Simulation summary

| Compound | System | Functional | Remark | Result |
|---|---|---|---|---|
| chlorine-terminated Ge(001)-2×1 surface | reaction GeH2(g) + Cl* → GeH2Cl* (insertion in a surface bond) at a surface Ge atom, 2.56 nm² supercell | rev-vdW-DF2//r2SCAN+rVV10 | not checked against measurements | adsorption energy of the reactant before it reacts (negative values mean binding) -1.30 eV; E(product) − E(separated reactants) -2.05 eV |
| clean Si(100)-p(2×2) with buckled dimers | reaction Ti(NMe2)4 → Ti(NMe2)3* + NMe2* (dissociative adsorption), 1.18 nm² supercell | r2SCAN+rVV10 | not checked against measurements | adsorption energy of the reactant before it reacts (negative values mean binding) -3.48 eV; E(product) − E(separated reactants) -3.82 eV; reaction energy at the most stable site found, from separated reactants to product -3.92 eV |
| α-AlF3(01-12) with one added AlF3 unit | ligand transfer F* + SiBr4 → Br* + SiFBr3, which hands Br to the added Al atom (originally bonded to 5 F), 1.92 nm² cell | ωB97M-V//r2SCAN+rVV10 | not checked against measurements | ΔE_ads before reaction (negative if bound) -0.72 eV; reaction energy from the separated reactants to the adsorbed products, before desorption -0.49 eV; overall reaction energy for the lowest-energy surface structure found, separated reactants to separated products -0.22 eV |
| Si₀.₅Ge₀.₅(001)-(2×1) with H background coverage around the reaction site, fully strained to Si (−2.0%) | reaction Si2H6(g) → SiH3* + SiH3* (dissociative adsorption) at the two atoms of one dimer (bare Ge and bare Ge), 2.36 nm² supercell | rev-vdW-DF2//r2SCAN+rVV10 | not checked against measurements; one random arrangement of the alloy | adsorption energy of the reactant before it reacts (negative values mean binding) -0.42 eV; E(product) − E(separated reactants) -1.79 eV |
| β-Si₃N₄(0001) surface with 6.0 NH₂ and 6.0 NH groups per nm² | etch step (*N)SiF3 + PF5(g) → *N(PF4) + SiF4(g) (PF5 breaking the last Si-N back bond; once the site has reacted with 2 HF; the site also has a dative bond), 1.50 nm² supercell | r2SCAN+rVV10 | not checked against measurements; the reference surface relaxed to a lower form | ΔE_ads before reaction (negative if bound) -0.35 eV |
| non-crystalline SiO₂ with 4.1 surface OH per nm² | reaction OH* + CF3COOH → O2CCF3* + H2O (surface group's replacement), 1.45 nm² supercell | rev-vdW-DF2//r2SCAN+rVV10 | not checked against measurements; one patch of a glass that a learned potential made | adsorption energy of the reactant before it reacts (negative values mean binding) -0.92 eV; reaction energy with both reactants and products at infinite separation 0.10 eV; reaction energy from separated reactants to separated products, best site found -0.05 eV; reaction energy from separated reactants to adsorbed products, before desorption -0.42 eV; energy cost of desorbing the gaseous product from the surface 0.51 eV |
| GaF₃(01-12), fivefold site | ligand transfer F* + BCl3 → Cl* + BFCl2, which hands Cl to a top Ga atom (originally bonded to 5 F), 2.01 nm² supercell | HSE06-D3(BJ)//r2SCAN+rVV10 | not checked against measurements | ΔE_ads before reaction (negative if bound) -1.03 eV; reaction energy from the separated reactants to the adsorbed products, before desorption -0.87 eV |
| bare AlN(10-10) | etch step CHF3(g) → CF2 (near the surface, with no covalent bond to it) + F (on 1 Al) + H (on 1 N) (CHF3 breaking its C-F bond), 0.93 nm² cell | rev-vdW-DF2//r2SCAN+rVV10 | not checked against measurements | ΔE_ads prior to reaction (< 0 when bound) -0.65 eV; energy change on forming the product from the separated reactants -1.18 eV |
| fluorinated α-Al2O3(1-102), with 8.2 terminal F and 8.2 bridging F per nm² | etch step *AlF3 + HCl(g) → *AlF3-Cl + H (on 1 O) (HCl splitting its H-Cl bond), 1.22 nm² cell | RPBE//r2SCAN+rVV10 | not checked against measurements; the surface is metastable, as it has a lower form | ΔE_ads prior to reaction (< 0 when bound) 0.19 eV |
| m-ZrO₂(-111), clean surface | ligand transfer O* + SO2Cl2 → O-SO2Cl* + Cl*, which hands Cl to a top Zr atom (originally bonded to 6 O), 1.33 nm² supercell | ωB97M-V//r2SCAN+rVV10 | not checked against measurements | ΔE_ads before reaction (negative if bound) -1.06 eV; energy of the product relative to the separated reactants -3.71 eV |
| adsorbate-free monoclinic HfO₂(-111) | reaction ZrCl4 → ZrCl3* + Cl* (dissociative adsorption), 1.31 nm² supercell | ωB97M-V//r2SCAN+rVV10 | not checked against measurements | adsorption energy of the reactant before it reacts (negative values mean binding) -3.68 eV; E(product) − E(separated reactants) -3.41 eV |
| clean Si(001)-2×1 with a single C atom at the nearest non-bonded equivalent surface site | reaction AsH3(g) → AsH2* + H* (dissociative adsorption) at the two atoms of one dimer (bare Si and bare Si), 2.36 nm² supercell | RPBE//r2SCAN+rVV10 | not checked against measurements | adsorption energy of the reactant before it reacts (negative values mean binding) -0.44 eV; E(product) − E(separated reactants) -1.93 eV |
| hydroxylated anatase TiO2(001), with 4.7 terminal OH per nm² | reaction O-H* + HfCl4 → O-HfCl3* + HCl (first ligand exchange), 1.28 nm² cell | r2SCAN+rVV10 | not checked against measurements | adsorption energy of the reactant before it reacts (negative values mean binding) -1.53 eV; reaction energy with both reactants and products at infinite separation -0.75 eV; reaction energy from separated reactants to adsorbed products, before desorption -1.10 eV; energy cost of desorbing the gaseous product from the surface 0.35 eV |
| H-covered GaP(001)-2×2 | reaction PH3(g) + H* → PH2* + H2(g) (exchange with a surface group; the molecule's H atom bonds to the surface group's H atom, and the rest of the molecule stays on the surface) at a surface P atom, one H on each dimer, 1.18 nm² cell | rev-vdW-DF2//r2SCAN+rVV10 | not checked against measurements | adsorption energy of the reactant before it reacts (negative values mean binding) -0.29 eV; reaction energy with both reactants and products at infinite separation 0.28 eV; reaction energy from separated reactants to adsorbed products, before desorption 0.22 eV; energy cost of desorbing the gaseous product from the surface 0.06 eV |
| hydroxylated β-Ga2O3(010), with 5.8 terminal OH and 5.8 bridging OH per nm² | reaction O-H* + MoO2Cl2 → O-MoO2Cl* + HCl (first ligand exchange), 1.37 nm² cell | ωB97M-V//r2SCAN+rVV10 | not checked against measurements | adsorption energy of the reactant before it reacts (negative values mean binding) -1.75 eV; reaction energy with both reactants and products at infinite separation -0.88 eV; reaction energy from separated reactants to separated products, best site found -1.28 eV; reaction energy from separated reactants to adsorbed products, before desorption -1.27 eV; energy cost of desorbing the gaseous product from the surface 0.40 eV |
| clean Pt(111) | reaction Ru(dmbd)(CO)3 → Ru(dmbd)(CO)2* + CO* (dissociative adsorption; dmbd = 2,3-dimethylbutadiene), 1.07 nm² supercell | RPBE//r2SCAN+rVV10 | not checked against measurements; its electronic state is in doubt | adsorption energy of the reactant before it reacts (negative values mean binding) -0.06 eV; E(product) − E(separated reactants) -0.59 eV; reaction energy at the most stable site found, from separated reactants to product -1.27 eV |